Computed values

ordered Ta0.25Nb0.75Fe2 (No. 160), Al at the Fe position (site 2 of 4), 1 in every 32 substituted by DFT (r2SCAN) => substitution energy -0.8 eV
tetragonal VIr, Pb at the Ir position, 1 in every 16 substituted by SG4 => substitution energy 2.1 eV
double perovskite Ba2InTaO6, Lu at the Ba position, 1 in every 8 substituted by WC (remark: doubtful: it includes the strain energy of another functional's geometry) => substitution energy 2.4 eV
LaTiO3 (No. 167), Cl at the O position, 1 in every 18 substituted by DFT (r2SCAN) => substitution energy 4.6 eV
ordered Cd0.2Hg0.6Zn0.2Te (No. 160), Bi at the Te position (site 4 of 5), 1 in every 20 substituted by DFT (PBEsol) => substitution energy 1.6 eV
Sr3Mg2 (No. 127), Zr at the Sr position (4-fold site), 1 in every 18 substituted by DFT (PBEsol) (remark: doubtful) => substitution energy 2.1 eV
Sr2Au3AgGa4 (C222), Cu substituting for Au (5-fold site), 1 in 9 by r2SCAN+SOC (remark: doubtful: it includes the strain energy of another functional's geometry) => substitution energy 0.9 eV
PtPd3P (No. 12), Ir at the Pt position, 1 in every 6 substituted by DFT-LDA (remark: doubtful: it includes the strain energy of another functional's geometry) => substitution energy 0.7 eV
TaTi2C3 (P-3m1), P substituting for C (next to 3 Ta and 3 Ti), 1 in 12 by r2SCAN+SOC => substitution energy 1.7 eV
BaCaPtAl (R3m), La substituting for Ba, 1 in 7 by DFT (r2SCAN) => substitution energy -0.2 eV
CdAs2 (No. 98), Sb at the As position, 1 in every 16 substituted by MACE-MPA-0 (machine-learned potential) => substitution energy 0.2 eV
Cs2NaFeCl6 (No. 139), S at the Cl position, 1 in every 18 substituted by DFT (PBEsol) => substitution energy 2.0 eV
fergusonite YNbO4 (No. 15), Cu at the Nb position, 1 in every 4 substituted by PET-OMat-S (machine-learned potential) => substitution energy 11.2 eV
Ti3Pd4 (No. 148), Co at the Pd position (8-fold site), 1 in every 16 substituted by hybrid DFT (HSE06) => substitution energy 1.1 eV
Ta6W5Al (No. 12), Re at the W position (site 3 of 3), 1 in every 10 substituted by PET-OMat-S (machine-learned potential) => substitution energy -0.7 eV
La2MoO6 (No. 142), Pt at the Mo position, 1 in every 4 substituted by hybrid DFT (HSE06) (remark: doubtful: it includes the strain energy of another functional's geometry) => substitution energy 10.1 eV